{"compound": "TiVMo2O10", "space_group": "#75", "system": "W atom occupying a Mo lattice site, site fraction 1/4", "method": "PBE0", "calculated highest occupied to lowest unoccupied eigenvalue gap [eV]": 3.491, "total magnetization of the cell [μ_B]": 2, "max. atomic spin moment ms [μ_B]": 1.009}
{"compound": "La6IrCoPt2", "space_group": "#146", "method": "SG4", "DOS within ~0.4 eV of EF [states/eV per atom]": 0.772}
{"compound": "ScZrSnC", "space_group": "#187", "system": "neutral Sc-on-Zr antisite defect, 32-atom supercell", "method": "HSE06 hybrid DFT", "DOS within ~0.4 eV of EF [states/eV per atom]": 0.300}
{"compound": "Sc2Fe3Si", "space_group": "#194", "method": "AM05", "DOS within ~0.4 eV of EF [states/eV per atom]": 0.890, "degree of spin polarisation around EF [%]": -18.58, "max. atomic spin moment ms [μ_B]": 1.581}
{"compound": "Cu3Ag6Pd3Sn4", "space_group": "#8", "method": "DFT (PBEsol)", "volume per atom [Å³/atom]": 16}
{"compound": "Cr2Pd2AgAu3", "space_group": "#69", "method": "r2SCAN meta-GGA", "volume per atom [Å³/atom]": 16}
{"compound": "NaInSb", "space_group": "#1", "method": "r2SCAN meta-GGA", "lattice parameter along the a axis [Å]": 4.497, "cell parameter along the b axis [Å]": 5.875, "length of lattice vector c [Å]": 7.751}
{"compound": "Y6AsSb5", "space_group": "#12", "method": "MACE-MPA-0 (machine-learned potential)", "isotropic shear modulus μ (Hill approximation) [GPa]": 37.27, "E_Hill [GPa]": 92.65, "Voigt-Reuss-Hill Poisson ratio ν_VRH": 0.243, "longitudinal wave velocity of the polycrystalline aggregate [km/s]": 4.360, "vt (polycrystal) [km/s]": 2.540, "θD from the mean sound velocity [K]": 272.6}